DFT results

intermetallic TaW2Mo (No. 1), (011) face / r²SCAN / surface energy: 3.61 J m-2
AcFe9Si4 (R-3m) / r²SCAN / surface energy of the most stable facet and termination: 0.84 J m-2 / work function ϕ of the energetically favoured termination of the easiest-to-form crystal face: 3.10 eV
calcium magnesium manganese oxide (Ca3Mg21Mn4O32) (No. 65) / HSE / heat of formation: -2.60 eV per atom
Mo6Zn3GaN2 (R32), neutral N vacancy, N-rich / r²SCAN / defect formation energy: 1.29 eV
dysprosium thulium oxide (DyTm3O6) (No. 73) / a fit to the RPA's screening (on r2SCAN's bands) / inverse screening radius: 1.37 Å⁻¹
Ca4Bi2O (I4/mmm) / derived from r2SCAN+rVV10, and from the RPA on the lowest face (on RPBE's orbitals, with r2SCAN+rVV10's relaxation) / Griffith critical stress intensity factor from the random-phase approximation: 0.29 MPa √m
CuZnAl2GeSi2BN8 (No. 3), Fe_Al / derived from HSE06, and from the study of a defect (r2SCAN, against HSE06's band edges) / distance of the Fe acceptor transition level from the nearest band edge: 1.42 eV
Ba3CaLa2Fe6O16 (No. 99) / r2SCAN+U / bulk modulus K: 141 GPa
Pd5B2 (P-3m1), (0001) surface / r²SCAN / surface energy: 1.45 J m-2
strontium silver zirconium oxide (Sr16AgZr7O32) (No. 2) / r2SCAN0 (remark: the magnetic order is undecided) / magnetization M: 0.02 μB/atom
fluor-topaz (Al2SiO4F2) / HSE / magnetization M: 0.00 μB/atom
Zr5CSb3 (No. 193), (11-20) face / GGA-PBEsol / electron work function: 4.17 eV